Crystal & Symmetry & Theory & ΔH$_{f}$ [eV atom⁻¹] \\
\hline
SrLu3AlSiO9 & P21/c & DFT (r2SCAN) & -3.55 \\